Simulation summary

In experiments on ScSb (Fm-3m), a = 5.838 Å (NaCl type, X-ray diffraction). When rock-salt ScSb is calculated with PBE, the cell length a is 5.877 Å, the ρ_calc is 5.455 g/cc, the nearest-neighbor distance averaged over all atoms is 2.939 Å and the shortest nearest-neighbor distance is 2.939 Å.
We ran r²SCAN on Sn_Ga in In₃GaSbP₃ (No. 160) (1/4 substitution) and found that its cell length a is 8.500 Å, its lattice parameter c is 10.35 Å, its average of the 4 shortest interatomic distances from the doping site is 2.664 Å and its per-atom volume change ΔV/V_0 is 2.042 %.
We ran PBEsol on ordered Ge₀.₂₅Si₀.₇₅ (No. 8) and found that its cell length a is 6.718 Å, its cell length b is 3.879 Å, its lattice parameter c is 6.717 Å, its ρ_calc is 3.157 g/cc, its nearest-neighbor distance averaged over all atoms is 2.362 Å and its mean Ge–neighbor distance (4 nearest neighbors) is 2.389 Å.
When Zn₆S₂Se₃Te (No. 6) is calculated with r²SCAN, the cell length a is 6.915 Å, the cell length b is 4.001 Å, the lattice parameter c is 9.777 Å, the ρ_calc is 5.039 g/cc, the nearest-neighbor distance averaged over all atoms is 2.398 Å and the lattice angle β of the conventional cell is 90.14 degrees.
When CsSrCl₃ (No. 63) is calculated with PBEsol, the cell length a is 4.302 Å, the cell length b is 14.36 Å, the lattice parameter c is 10.75 Å, the ρ_calc is 3.270 g/cc, the nearest-neighbor distance averaged over all atoms is 2.969 Å and the shortest nearest-neighbor distance is 2.834 Å.
When Ru substituting for Ir in TaIrSi (Pnma) (1 in 8) is calculated with PBEsol, the cell length a is 6.359 Å, the cell length b is 3.784 Å, the lattice parameter c is 7.245 Å, the average of the 4 shortest interatomic distances from the doping site is 2.387 Å and the per-atom volume change ΔV/V_0 is -0.117 %.
We ran PBE on ScV4N5 (P4/mmm) and found that its cell length a is 7.104 Å and its lattice parameter c is 3.074 Å.
We ran r²SCAN on ordered Ga₀.₂Al₀.₈Sb (No. 44) and found that its cell length a is 4.370 Å, its cell length b is 21.83 Å and its lattice parameter c is 6.169 Å.
When HfO2 (phase not stated) is measured, the density is 10.2 g/cm³. When tetragonal HfO₂ is calculated with PBEsol, the cell length a is 3.552 Å, the lattice parameter c is 5.131 Å, the ρ_calc is 10.80 g/cc, the nearest-neighbor distance averaged over all atoms is 2.057 Å and the shortest nearest-neighbor distance is 2.057 Å.
Experimentally, CoFe (Pm-3m) has a = 2.856 Å (wairauite) and a density of 8.2 g/cm³ (wairauite). We ran PBEsol on CoFe (No. 221) (remark: doubtful) and found that its cell length a is 2.733 Å, its ρ_calc is 9.333 g/cc, its nearest-neighbor distance averaged over all atoms is 2.367 Å and its shortest nearest-neighbor distance is 2.367 Å.
We ran PBE on Ge₄Si₃ (No. 8) and found that its cell length a is 6.900 Å, its cell length b is 3.984 Å and its lattice parameter c is 22.87 Å.
When TaN (phase not stated) is measured, the density is 13.8 g/cm³ (given as specific gravity). We ran r²SCAN on TaN (I41md) and found that its cell length a is 2.906 Å, its lattice parameter c is 10.25 Å, its ρ_calc is 14.96 g/cc, its nearest-neighbor distance averaged over all atoms is 2.218 Å and its mean Ta–neighbor distance (6 nearest neighbors) is 2.231 Å.
When Cr substituting for Fe in L12 Ni3Fe (Pm-3m) (1 in 8) is calculated with PBE, the cell length a is 3.545 Å, the average of the 12 shortest interatomic distances from the doping site is 2.517 Å and the per-atom volume change ΔV/V_0 is 0.104 %.
When Al₅GaN₆ (No. 157) is calculated with PBE, the cell length a is 5.442 Å and the lattice parameter c is 5.062 Å.
We ran PBE on Hf_Ta (site 1 of 2) in TaNbC (No. 10) (1/8 substitution) and found that its cell length a is 4.996 Å, its cell length b is 3.141 Å, its lattice parameter c is 10.86 Å, its average of the 3 shortest interatomic distances from the doping site is 2.267 Å and its per-atom volume change ΔV/V_0 is 0.906 %.
When Ti_V in Nb₄VC₂N₃ (No. 187) (1/4 substitution) is calculated with PBE, the cell length a is 2.972 Å, the lattice parameter c is 14.14 Å, the average of the 6 shortest interatomic distances from the doping site is 2.210 Å and the per-atom volume change ΔV/V_0 is 0.669 %.
We ran PBE+D3(BJ) on ReSTe (No. 160) and found that its cell length a is 3.230 Å, its lattice parameter c is 20.03 Å, its ρ_calc is 9.520 g/cc, its nearest-neighbor distance averaged over all atoms is 2.501 Å and its average interlayer spacing is 6.677 Å.
We ran PBEsol on Si_N in Cs₄NCl (No. 215) (1/4 substitution) and found that its cell length a is 7.342 Å, its average of the 4 shortest interatomic distances from the doping site is 3.510 Å and its per-atom volume change ΔV/V_0 is 7.149 %.
When Fe_Cu in AlCu (No. 123) (biaxial ε_∥ = +1.5% on (001), doping level 1/16) is calculated with PBEsol, the cell length a is 2.860 Å, the lattice parameter c is 3.111 Å, the average of the 14 shortest interatomic distances from the doping site is 2.684 Å and the per-atom volume change ΔV/V_0 is -1.849 %.
When I_Te (site 3 of 3) in WMoSTe₃ (No. 156) (16.7% I substitution) is calculated with rev-vdW-DF2, the cell length a is 3.430 Å, the lattice parameter c is 13.76 Å, the average of the 3 shortest interatomic distances from the doping site is 2.851 Å and the per-atom volume change ΔV/V_0 is 0.423 %.
We ran PBE on Sn_Sb (next to 3 Al and 1 In) in ordered In₀.₅Al₀.₅Sb (No. 160) (1/14 substitution) and found that its cell length a is 4.532 Å, its lattice parameter c is 22.35 Å, its average of the 4 shortest interatomic distances from the doping site is 2.727 Å and its per-atom volume change ΔV/V_0 is -0.075 %.
When Al_Ge (next to 4 Ge) in ordered Ge₀.₇₅Sn₀.₂₅ (No. 115) (16.7% Al substitution) is calculated with r²SCAN, the cell length a is 4.187 Å, the lattice parameter c is 5.919 Å, the average of the 4 shortest interatomic distances from the doping site is 2.508 Å and the per-atom volume change ΔV/V_0 is 0.697 %.
When Hf3ZrSe7Te (Cm) is calculated with PBE+D3(BJ), the cell length a is 13.96 Å, the cell length b is 3.728 Å, the lattice parameter c is 12.97 Å, the ρ_calc is 7.271 g/cc, the nearest-neighbor distance averaged over all atoms is 2.675 Å and the lattice angle β of the conventional cell is 117.8 degrees.
When NbSeSBr2 (C2/m) is calculated with PBE+D3(BJ), the cell length a is 6.590 Å, the cell length b is 11.53 Å and the lattice parameter c is 6.804 Å.